- trigonal KYMgBr6 (#163): r2SCAN+rVV10 modulus of elasticity in shear 7.6 GPa, Young modulus 20.0 GPa, Poisson's ratio (μ) 0.31, density 3.51 g/cm3, hydrostatic bulk modulus 15.7 GPa, universal anisotropy 2.0
- tetragonal Hf2Ni2Sn (#127): r2SCAN modulus of elasticity in shear 74.3 GPa, Young modulus 192 GPa, Poisson's ratio (μ) 0.29, density 11.8 g/cm3, hydrostatic bulk modulus 154 GPa, universal anisotropy 0.23
- tetragonal La5Mg4Al (#123): r2SCAN modulus of elasticity in shear 21.4 GPa, Young modulus 53.7 GPa, Poisson's ratio (μ) 0.25, density 4.42 g/cm3, hydrostatic bulk modulus 36.0 GPa, universal anisotropy 2.7
- tetragonal Pd8Zn2Se (#123): r2SCAN modulus of elasticity in shear 43.4 GPa, Young modulus 119 GPa, Poisson's ratio (μ) 0.37, density 10.5 g/cm3, hydrostatic bulk modulus 158 GPa, universal anisotropy 1.4
- tetragonal La2MgAg2 (#127): r2SCAN modulus of elasticity in shear 14.3 GPa, Young modulus 39.3 GPa, Poisson's ratio (μ) 0.37, density 6.18 g/cm3, hydrostatic bulk modulus 51.7 GPa, universal anisotropy 1.1
- tetragonal Sr2Pd3GaAl4 (#115): r2SCAN modulus of elasticity in shear 19.7 GPa, Young modulus 54.7 GPa, Poisson's ratio (μ) 0.39, density 5.50 g/cm3, hydrostatic bulk modulus 79.1 GPa, universal anisotropy 0.81
- orthorhombic Zr2CuGe4 (#63): r2SCAN modulus of elasticity in shear 81.0 GPa, Young modulus 199 GPa, Poisson's ratio (μ) 0.23, density 7.39 g/cm3, hydrostatic bulk modulus 122 GPa, universal anisotropy 0.24
- orthorhombic BaB2S3O13 (#62): r2SCAN modulus of elasticity in shear 24.6 GPa, Young modulus 60.0 GPa, Poisson's ratio (μ) 0.22, density 3.20 g/cm3, hydrostatic bulk modulus 33.6 GPa, universal anisotropy 2.1